DFT results

Q: What does r2SCAN+rVV10 give for a shorted capacitor of wurtzite Al0.67Sc0.33N (0001) between Hf(0001) electrodes (8 cation planes thick, ordered alloy with zigzag chains of the rarer cation, hcp Hf strained to fit the film, single domain, at the interface that the polarization points away from) (remark: not checked against measurements; an interface reacted)?
A: The N(film)–Hf(electrode) contacts per unit interface area is 43.4 per nm², the shortest N(film)–Hf(electrode) distance is 2.22 Å, the average N(film)–Hf(electrode) contact distance is 2.31 Å, the Al(film)–Hf(electrode) contacts per unit interface area is 21.7 per nm², the shortest Al(film)–Hf(electrode) distance is 2.86 Å and the average Al(film)–Hf(electrode) contact distance is 2.89 Å.

Task: estimate the r2SCAN+rVV10 result for a short-circuited Hf(0001)/wurtzite GaN(0001)/Hf(0001) capacitor (8 cation planes thick, hcp Hf strained to fit the film, single domain, at the interface that the polarization points away from) (remark: not checked against measurements; an interface reacted).
Answer: N(film)–Hf(electrode) contacts per unit interface area 68.5 per nm², shortest N(film)–Hf(electrode) distance 2.22 Å, average N(film)–Hf(electrode) contact distance 2.24 Å, Ga(film)–Hf(electrode) contacts per unit interface area 34.2 per nm², shortest Ga(film)–Hf(electrode) distance 2.80 Å and average Ga(film)–Hf(electrode) contact distance 2.81 Å